* LuAl (space group Pm-3m): SevenNet-l3i5 (machine-learned potential) (remark: without LO-TO splitting) highest phonon wavenumber at q = 0 (without LO–TO splitting) 236 cm^-1
* BeZnGe2As4 (space group I-4), +6.75% shear strain between [100] and [001]: HSE06 (remark: without LO-TO splitting) highest phonon wavenumber at q = 0 (without LO–TO splitting) 535 cm^-1
* CuZnGa (space group P-62m): GGA-PBEsol (remark: without LO-TO splitting) highest phonon wavenumber at q = 0 (without LO–TO splitting) 215 cm^-1
* Ta2Nb2CN (space group P3m1, #156), +1% isotropic strain within the (11-20) plane: r²SCAN (remark: without LO-TO splitting) highest phonon wavenumber at q = 0 (without LO–TO splitting) 637 cm^-1
* NaSrAs (space group F-43m, #216), at the lattice parameters of NaSrP: GGA-PBEsol (remark: doubtful; without LO-TO splitting) highest phonon wavenumber at q = 0 (without LO–TO splitting) 183 cm^-1
* γ'-MoC (space group P6_3/mmc, #194), P = 8 GPa: HISS (remark: without LO-TO splitting) highest phonon wavenumber at q = 0 (without LO–TO splitting) 770 cm^-1
* Ba2In2O5 (space group I-42m, #121): GGA-PBEsol (remark: without LO-TO splitting) highest phonon wavenumber at q = 0 (without LO–TO splitting) 661 cm^-1
* Ba2ZnO2ClBr (space group I4mm): r²SCAN (remark: without LO-TO splitting) highest phonon wavenumber at q = 0 (without LO–TO splitting) 384 cm^-1